Computed values

Crystal & Space group & Theory & Permittivity at 633 nm (ε1) & Permittivity at 633 nm (ε2) \\
\hline
intermetallic RuZn & P4/nmm & r2SCAN & 21 & 53 \\